Calculated properties

PBE0-D3(BJ)//ωB97X-D3(BJ) gives the ionizing collision of an electron with a free TiCl2I molecule producing TiCl2 + I⁺ + 2e (remark: not checked against measurements; includes a large, rough spin-orbit shift) a thermochemical threshold energy at 0 K of 13.40 eV. PBE0-D3(BJ)//ωB97X-D3(BJ) predicts that the gas-phase dissociative ionization e⁻ + Si(OEt)3 → Si(OEt)2⁺ + OEt + 2 e⁻ (remark: not checked against measurements; a structure keeps a stray imaginary mode) has a thermochemical threshold energy at 0 K of 10.91 eV. B2GP-PLYP-D3(BJ)//ωB97X-D3(BJ) gives the gas-phase dissociative electron attachment e⁻ + SiCl2(NEtMe) → SiCl(NEtMe)⁻ + Cl (remark: not checked against measurements) a thermochemical threshold energy at 0 K of 2.50 eV. ωB97M-V//ωB97X-D3(BJ) predicts that the gas-phase dissociative electron attachment e⁻ + MoO2Cl(NMe2) → MoOCl(NMe2) + O⁻ (remark: not checked against measurements; a ground state's spin is unsure) has a thermochemical threshold energy at 0 K of 4.81 eV. B2GP-PLYP-D3(BJ)//ωB97X-D3(BJ) predicts that the gas-phase electron-impact dissociative ionization e + SnH(SiH3) → Sn(SiH3)⁺ + H + 2e (remark: not checked against measurements) has a thermochemical threshold energy at 0 K of 9.56 eV. CCSD(T)//ωB97X-D3(BJ) gives the gas-phase dissociative electron attachment e⁻ + GaMe(OH)2 → Ga(OH)2⁻ + CH3 (remark: not checked against measurements) a thermochemical threshold energy at 0 K of 1.19 eV. B2GP-PLYP-D3(BJ)//ωB97X-D3(BJ) predicts that the gas-phase dissociative electron attachment e⁻ + Cu(acac)(PH3) → Cu(PH3) + acac⁻ (acac: acetylacetonato) (remark: not checked against measurements) has a thermochemical threshold energy at 0 K of 1.73 eV. r2SCAN-D4//ωB97X-D3(BJ) predicts that the gas-phase dissociative ionization e⁻ + BH2(OSiMe3) → BH(OSiMe3) + H⁺ + 2 e⁻ (remark: not checked against measurements) has a thermochemical threshold energy at 0 K of 17.74 eV. CCSD(T)//ωB97X-D3(BJ) predicts that dissociative electron attachment to gas-phase TiF2(NH2) yielding TiF(NH2)⁻ + F (remark: not checked against measurements; spin-contaminated) has a thermochemical threshold energy at 0 K of 5.85 eV. ωB97M-V//ωB97X-D3(BJ) gives the gas-phase dissociative electron attachment e⁻ + GeMe3(StBu) → GeMe3⁻ + StBu (remark: not checked against measurements) a thermochemical threshold energy at 0 K of 2.18 eV. PBE0-D3(BJ)//ωB97X-D3(BJ) gives dissociative electron attachment to gas-phase FeH(CO)2 yielding H⁻ and Fe(CO)2 (remark: not checked against measurements; the double hybrid and the other functionals disagree; a ground state's spin is unsure) a thermochemical threshold energy at 0 K of 1.81 eV. PBE0-D3(BJ)//ωB97X-D3(BJ) predicts that the gas-phase dissociative ionization e⁻ + ZnEt(SMe) → Zn(SMe)⁺ + C2H5 + 2 e⁻ (remark: not checked against measurements) has a thermochemical threshold energy at 0 K of 10.49 eV. r2SCAN-D4//ωB97X-D3(BJ) gives the gas-phase ion-pair dissociation e⁻ + ZrCl2Br → ZrCl2⁺ + Br⁻ + e⁻ (remark: not checked against measurements) a thermochemical threshold energy at 0 K of 8.52 eV. ωB97M-V//ωB97X-D3(BJ) gives dissociative electron attachment to gas-phase TiCl(NH2)2 yielding Cl⁻ and Ti(NH2)2 (remark: not checked against measurements) a thermochemical threshold energy at 0 K of 1.44 eV. PBE0-D3(BJ)//ωB97X-D3(BJ) predicts that the gas-phase ion-pair formation e⁻ + IrMeF3 → IrMeF2⁺ + F⁻ + e⁻ (remark: not checked against measurements; a ground state's spin is unsure) has a thermochemical threshold energy at 0 K of 9.26 eV. r2SCAN-D4//ωB97X-D3(BJ) predicts that the gas-phase dissociative ionization e⁻ + BMe(PH3) → BMe + PH3⁺ + 2 e⁻ (remark: not checked against measurements; a ground state's spin is unsure) has a thermochemical threshold energy at 0 K of 10.51 eV.